* C5H6N2O5 (space group P-1), at 6 GPa: r²SCAN0 calculated minimum direct band gap 4.523 eV
* Re3Si (space group Fm-3m, #225): HISS lowest zone-center optical phonon frequency (negative if imaginary) 132.9 1/cm